{"formula": "monoclinic Ti₄CoSe₈", "sg": "C2/m, no. 12", "xc": "DFT (r2SCAN)", "μ_Co [Bohr magnetons]": 1.90}
{"formula": "triclinic Zn₂Pt₂Ni₅", "sg": "P1̄, no. 2", "xc": "DFT (r2SCAN)", "μ_Pt [Bohr magnetons]": 0.19}
{"formula": "orthorhombic Ce₂KCl₄F₃", "sg": "Cmmm, no. 65", "xc": "r2SCAN+U", "μ_Ce [Bohr magnetons]": 0.94}
{"formula": "triclinic FeW₃P₆O₂₄", "sg": "P1, no. 1", "xc": "r2SCAN+U", "μ_Fe [Bohr magnetons]": 4.10}
{"formula": "tetragonal Tc₂PuGe₂C", "sg": "P4/mmm, no. 123", "xc": "DFT (r2SCAN)", "μ_Pu [Bohr magnetons]": 4.76, "μ_Tc [Bohr magnetons]": 0.07, "μ_Ge [Bohr magnetons]": -0.04, "μ_C [Bohr magnetons]": -0.05}
{"formula": "orthorhombic Ga₇Co₅Zr", "sg": "Imm2, no. 44", "xc": "DFT (r2SCAN)", "μ_Zr [Bohr magnetons]": 0.07}
{"formula": "monoclinic Os₂TlLiO₈", "sg": "C2/m, no. 12", "xc": "DFT (r2SCAN)", "μ_Os [Bohr magnetons]": 0.29}
{"formula": "monoclinic ordered KHg₀.₅Zn₁.₅F₆", "sg": "C2/m, no. 12", "xc": "DFT (r2SCAN)", "μ_Hg [Bohr magnetons]": 0.27}
{"formula": "cubic RuNi₈S₈", "sg": "Fm3̄m, no. 225", "xc": "DFT (r2SCAN)", "μ_Ni [Bohr magnetons]": 0.23, "μ_Ru [Bohr magnetons]": -0.05}
{"formula": "trigonal PuInPbCl₆", "sg": "P3̄1c, no. 163", "xc": "r2SCAN+U", "μ_Pu [Bohr magnetons]": 4.72}
{"formula": "rhombohedral Np₃PaRb₄Te₈", "sg": "R3̄m, no. 166", "xc": "r2SCAN+rVV10", "μ_Pa [Bohr magnetons]": 1.42, "μ_Np [Bohr magnetons]": 3.90}
{"formula": "rhombohedral Ni₂Co₆FeY₃", "sg": "R3̄m, no. 166", "xc": "DFT (r2SCAN)", "μ_Fe [Bohr magnetons]": 2.79, "μ_Co [Bohr magnetons]": 1.72, "μ_Ni [Bohr magnetons]": 0.51}
{"formula": "tetragonal ZnFeSc₂", "sg": "P4/mmm, no. 123", "xc": "DFT (r2SCAN)", "μ_Sc [Bohr magnetons]": -0.32, "μ_Fe [Bohr magnetons]": 2.50, "μ_Zn [Bohr magnetons]": -0.04}
{"formula": "tetragonal Ga₃Pt₁₂W", "sg": "P4/mmm, no. 123", "xc": "DFT (r2SCAN)", "μ_W [Bohr magnetons]": 0.16}
{"formula": "CrFe2Ir", "sg": "I4/mmm", "xc": "DFT (r2SCAN)", "μ_Cr [Bohr magnetons]": -2.99, "μ_Fe [Bohr magnetons]": 2.97, "μ_Ir [Bohr magnetons]": 0.41}
{"formula": "Rb3LiU3Se8", "sg": "R-3m", "xc": "r2SCAN+rVV10", "μ_U [Bohr magnetons]": 2.01}